Computed values

the first transition state in the aqueous cleavage of the Si-H bond of SiH2(GeH3)-H (a cluster model of SiGe) by F⁻ with NH4⁺ (3 further explicit waters, etchant at 1 mol/L, its parts already together, associative path; at this point: Si-F forms) was studied in B3LYP-D4/C-PCM, where its internuclear distance of the scissile Si–H bond to the leaving group equals 1.483 angstrom, its imaginary-mode frequency νi (magnitude) equals 106 cm-1, its Si-F distance (forming bond) equals 2.271 angstrom and its angle between the forming bond and the leaving-group bond equals 79 degrees.
Within B3LYP-D4/C-PCM, the intermediate in the aqueous cleavage of the Si-H bond of SiF3-H by water (helped by H3PO4) (3 further explicit waters, etchant at 1 mol/L, associative path; at this point: adduct) is found to have an internuclear distance of the scissile Si–H bond to the leaving group of 1.469 angstrom, a new Si–O bond length of 1.689 angstrom and an angle between the newly bound group and the leaving group at the reaction center of 123 degrees.
the first transition state in the aqueous cleavage of the Si-H bond of Si(OSiH3)2(SiH3)-H (a cluster model of silicon's native oxide) by F⁻ with NH4⁺ (3 further explicit waters, etchant at 1 mol/L, its parts already together, associative path; at this point: Si-F forms) was studied in B3LYP-D4/C-PCM, where its internuclear distance of the scissile Si–H bond to the leaving group equals 1.475 angstrom, its imaginary-mode frequency νi (magnitude) equals 58 cm-1, its Si-F distance (forming bond) equals 2.316 angstrom and its angle between the forming bond and the leaving-group bond equals 77 degrees.
the third transition state in the aqueous cleavage of the Si-H bond of SiH(OH)2-H by OH⁻ (3 further explicit waters, etchant at 1 mol/L, associative path; at this point: H transfer) was studied in B3LYP-D4/C-PCM, where its internuclear distance of the scissile Si–H bond to the leaving group equals 3.421 angstrom and its imaginary-mode frequency νi (magnitude) equals 1238 cm-1.
Within ωB97X-D3(BJ), the saddle point for the gas-phase SiH3N(CH3)2 + SiCl(CH3)3 → SiH2ClN(CH3)2 + SiH(CH3)3 ligand-exchange reaction (on the singlet surface) is found to have a distance between the Si and H atoms of the bond being broken of 1.58 angstrom, a Si–H Mayer BO (bond being broken) of 0.49, a distance between the Si and Cl atoms of the bond being broken of 2.54 angstrom, a Si–Cl Mayer BO (bond being broken) of 0.47, a Si-Cl distance (forming bond) of 2.58 angstrom and a Mayer bond order between the bond-forming Si and Cl atoms of 0.42.
the gas-phase protolysis SiH(CH3)3 + CH3C(O)OH → Si(CH3)3(OC(CH3)(O)) + H2 was studied in ωB97X-D3(BJ), where its length of the reacting Si–H bond in the first reactant equals 1.49 angstrom, its Mayer bond order of the reacting Si-H bond in the first reactant equals 0.94, its first reactant's Hirshfeld charge on silicon equals 0.36 e, its r(H-O) for the reacting bond of reactant 2 equals 0.97 angstrom and its Mayer bond index for the H-O bond that reacts in the second reactant equals 0.95.